Computed values

| formula | symmetry | method | remark | result |
|---|---|---|---|---|
| Ag₃CuNi | Cm | r²SCAN | - | DOS within ~0.2 eV of E_F 0.416 states/eV per atom |
| Pt2Al3 | P-3m1 | r2SCAN+D3(BJ) | - | DOS within ~0.2 eV of E_F 0.163 states/eV per atom; Drude ħω_p (rms average over x, y and z) 5.575 eV; ab-plane unscreened plasma frequency 6.109 eV; intraband plasma frequency ω_p (E ∥ c) 4.312 eV; orientation-averaged ρλ product 17.14 10⁻¹⁶ Ω m²; in-plane ρλ product 14.26 10⁻¹⁶ Ω m² |
| Zr₃O₄ | I4/mmm | PBEsol | - | DOS within ~0.2 eV of E_F 0.206 states/eV per atom |
| CuCrTa₂ | Fm3̄m | GAM | - | DOS within ~0.2 eV of E_F 0.860 states/eV per atom; average Fermi velocity 2.592 10⁵ m/s; arithmetic mean of the Voigt and Reuss shear moduli 69.45 GPa; Young's modulus (Voigt–Reuss–Hill average) 186.6 GPa; elastic modulus C11 261.0 GPa; elastic modulus C12 167.5 GPa |
| Ba2SrY | Pmmm | r²SCAN | - | DOS within ~0.2 eV of E_F 1.200 states/eV per atom; average Fermi velocity 2.537 10⁵ m/s; Drude ħω_p (rms average over x, y and z) 2.396 eV; orientation-averaged ρλ product 29.17 10⁻¹⁶ Ω m² |
| WNiTe | P3m1 | rVV10 | - | DOS within ~0.2 eV of E_F 0.922 states/eV per atom; average Fermi velocity 2.579 10⁵ m/s; arithmetic mean of the Voigt and Reuss shear moduli 23.59 GPa; Young's modulus (Voigt–Reuss–Hill average) 64.86 GPa; elastic modulus C11 128.1 GPa; elastic modulus C12 49.64 GPa |
| Tl₂Zn | I4/mcm | r²SCAN | doubtful: it relaxed to a cell whose proportions differ from the given one's by over 8% | DOS within ~0.2 eV of E_F 0.371 states/eV per atom |
| CuMgSrSi₂ | I4̄m2 | r2SCAN+D3(BJ)-ATM | - | DOS within ~0.2 eV of E_F 0.222 states/eV per atom |